First-principles data

Sr8Bi11TaO38 (space group No. 3) | r²SCANh | computed energy gap: 1.64 eV
Ca15PbGe16O48 (space group No. 8) | r²SCANh | computed energy gap: 2.81 eV